Pt4AuP (space group C2/c, No. 15) | r2SCAN | absorption of a small sphere in water (400 to 700 nm): 15 μm²/μm³ | absorption of a small sphere in water (700 to 1350 nm): 5.2 μm²/μm³
Ca5Ga2Ge5 (space group C2/m) | r2SCAN | absorption of a small sphere in water (400 to 700 nm): 17 μm²/μm³ | absorption of a small sphere in water (700 to 1350 nm): 5.8 μm²/μm³
Ta2VB6 (space group P6/mmm, No. 191) | r2SCAN | absorption of a small sphere in water (400 to 700 nm): 19 μm²/μm³ | absorption of a small sphere in water (700 to 1350 nm): 3.9 μm²/μm³
SrScMg4 (space group F-43m) | r2SCAN | absorption of a small sphere in water (400 to 700 nm): 18 μm²/μm³ | absorption of a small sphere in water (700 to 1350 nm): 7.6 μm²/μm³
MnAl2 (space group Cmmm) | r2SCAN | absorption of a small sphere in water (400 to 700 nm): 12 μm²/μm³ | absorption of a small sphere in water (700 to 1350 nm): 3.5 μm²/μm³
SrInSi (space group P63/mmc, No. 194) | r2SCAN | absorption of a small sphere in water (400 to 700 nm): 13 μm²/μm³ | absorption of a small sphere in water (700 to 1350 nm): 5.7 μm²/μm³
Pd5Sn3 (space group Cmmm, No. 65) | r2SCAN | absorption of a small sphere in water (400 to 700 nm): 22 μm²/μm³ | absorption of a small sphere in water (700 to 1350 nm): 5.7 μm²/μm³
IrInGe (space group Pnma, No. 62) | r2SCAN | absorption of a small sphere in water (400 to 700 nm): 15 μm²/μm³ | absorption of a small sphere in water (700 to 1350 nm): 6.4 μm²/μm³
CaNiAsH2 (space group P63/mmc, No. 194) | r2SCAN | absorption of a small sphere in water (400 to 700 nm): 22 μm²/μm³ | absorption of a small sphere in water (700 to 1350 nm): 12 μm²/μm³
YPt2Al3 (space group P6/mmm) | r2SCAN | absorption of a small sphere in water (400 to 700 nm): 25 μm²/μm³ | absorption of a small sphere in water (700 to 1350 nm): 4.6 μm²/μm³
D019 Fe3Sn (space group P63/mmc) | r2SCAN | absorption of a small sphere in water (400 to 700 nm): 16 μm²/μm³ | absorption of a small sphere in water (700 to 1350 nm): 6.6 μm²/μm³
Pd6Cu2Ga (space group Fmmm, No. 69) | r2SCAN | absorption of a small sphere in water (400 to 700 nm): 21 μm²/μm³ | absorption of a small sphere in water (700 to 1350 nm): 4.6 μm²/μm³
Ca2Pt4Ge3 (space group Cmce) | r2SCAN | absorption of a small sphere in water (400 to 700 nm): 22 μm²/μm³ | absorption of a small sphere in water (700 to 1350 nm): 5.6 μm²/μm³
Ca2C2H (space group C2/c) | r2SCAN | absorption of a small sphere in water (400 to 700 nm): 15 μm²/μm³ | absorption of a small sphere in water (700 to 1350 nm): 20 μm²/μm³
Ti6C3O2 (space group C2/m, No. 12) | r2SCAN | absorption of a small sphere in water (400 to 700 nm): 23 μm²/μm³ | absorption of a small sphere in water (700 to 1350 nm): 5.4 μm²/μm³
SrNi3Sn2 (space group C2/m) | r2SCAN | absorption of a small sphere in water (400 to 700 nm): 27 μm²/μm³ | absorption of a small sphere in water (700 to 1350 nm): 7.0 μm²/μm³
MgCu4Si2 (space group R-3m) | r2SCAN | absorption of a small sphere in water (400 to 700 nm): 16 μm²/μm³ | absorption of a small sphere in water (700 to 1350 nm): 8.3 μm²/μm³
Sc2IrAl3 (space group R-3m, No. 166) | r2SCAN | absorption of a small sphere in water (400 to 700 nm): 21 μm²/μm³ | absorption of a small sphere in water (700 to 1350 nm): 5.6 μm²/μm³
ZnGa3Al4 (space group Imm2, No. 44) | r2SCAN | absorption of a small sphere in water (400 to 700 nm): 3.4 μm²/μm³ | absorption of a small sphere in water (700 to 1350 nm): 0.99 μm²/μm³
V4SnGeN2 (space group P-6m2, No. 187) | r2SCAN | absorption of a small sphere in water (400 to 700 nm): 15 μm²/μm³ | absorption of a small sphere in water (700 to 1350 nm): 4.8 μm²/μm³
La2YCu2 (space group P4/mbm) | r2SCAN | absorption of a small sphere in water (400 to 700 nm): 27 μm²/μm³ | absorption of a small sphere in water (700 to 1350 nm): 4.1 μm²/μm³
Ca7Bi3N2 (space group I4/mmm) | r2SCAN+rVV10 | absorption of a small sphere in water (400 to 700 nm): 3.3 μm²/μm³ | absorption of a small sphere in water (700 to 1350 nm): 10 μm²/μm³
Cs2AlU3O12 (space group R-3m, No. 166) | r2SCAN | absorption of a small sphere in water (400 to 700 nm): 2.2 μm²/μm³ | absorption of a small sphere in water (700 to 1350 nm): 3.1 μm²/μm³
Sc3Pt5 (space group Cmmm) | r2SCAN | absorption of a small sphere in water (400 to 700 nm): 15 μm²/μm³ | absorption of a small sphere in water (700 to 1350 nm): 4.9 μm²/μm³